Simulation summary

* Mg2CdZnO4 in Cm, substitutional In on the Cd site (InCd) (site 2 of 2), on 1 of 4 sublattice sites: AM05 (remark: doubtful: it includes the strain energy of another functional's geometry) energy of substitution 0.04 eV
* PbZnSSe in P63mc, (10-10) surface, 6.8 Å film: HSE06@PBE valence band maximum below the vacuum level 5.91 eV